PBE+D3(BJ) run on PbGeCS [P3m1] finished: cell volume per atom = 20.0 Å^3/atom
GGA-PBEsol run on Ag9BiInSn [Amm2, No. 38], under uniaxial strain of -0.75% in the [100] direction finished: first-shell Ag bond distance (max.) = 3.124 Å, strain averaged over the two transverse directions = 0.327 %
GGA-PBE run on AlBi3In2 [P3m1, No. 156] finished: lowest zone-centre optic mode frequency (negative when imaginary) = 21.59 cm^-1
GGA-PBEsol run on ordered Cd0.4Mg0.6S0.6Se0.4 [R3m, No. 160] finished: cell volume per atom = 24.9 Å^3/atom
r²SCAN run on HfZr [P-6m2], -3% biaxial strain in the (0001) plane (remark: without LO-TO splitting) finished: highest Γ-point phonon frequency = 130 cm^-1
GGA-PBEsol run on proustite (silver thioarsenite), under uniaxial strain of +1.5% in the [0001] direction finished: electron band mass = 0.45 m₀
GGA-PBE run on TiTaNbN3 [Imm2], +1.2% biaxial strain in the (010) plane finished: density of electronic states g(E) within roughly 0.2 eV on either side of the Fermi level = 0.379 states/eV per atom
GGA-PBEsol run on ordered HfGe0.5Si0.5O4 [I-4, No. 82] finished: crystallographic density Dx = 8.121 g cm⁻³, average nearest-neighbour interatomic distance = 1.787 Å, cell parameter a = 4.789 Å, mean bond length between the Hf site and its 8 nearest neighbours = 2.186 Å